Simulation summary

## InGeNbO6 (space group P4_2nm, tetragonal)
r²SCAN results
centre wavenumber of the strongest Raman band: 621 1/cm
Raman peak area percent (strongest line): 14
Raman efficiency of the strongest peak: 100 ×10⁻⁹ per cm per sr
Raman scattering efficiency dS/dΩ summed over all modes: 730 ×10⁻⁹ per cm per sr
isotropic average of the electronic dielectric tensor: 4.85